First-principles data

formula, system, method, remark, result
gaseous NiH(iPr-amd), "name: (N,N'-diisopropylacetamidinato)hydridonickel", ωB97M-V//ωB97X-D3(BJ), spin-contaminated, proportion of N 2p character in the vertically ionised molecular orbital 85 %; proportion of C 2p character in the vertically ionised molecular orbital 7 %; RMS radius of the orbital vacated by vertical ionization 1.9 Å
gaseous Y(NH2)(OEt)2, name: amidodiethoxoyttrium, ωB97M-V//ωB97X-D3(BJ), -, proportion of N 2p character in the vertically ionised molecular orbital 89 %; proportion of Y 4d character in the vertically ionised molecular orbital 7 %; RMS radius of the orbital vacated by vertical ionization 1.3 Å